We ran r2SCAN on Zr3TiO6Te2 (Pm) (+1.6% biaxial strain in the (010) plane) and found that its maximum first-shell bond length around tellurium is 2.910 Å.
When MgPdTe<sub>4</sub> (#14) (biaxial ε<sub>∥</sub> = -1%, (010) plane) is calculated with PBEsol, the maximum first-shell bond length around tellurium is 2.956 Å and the out-of-plane strain normal to (010) is 1.066 %.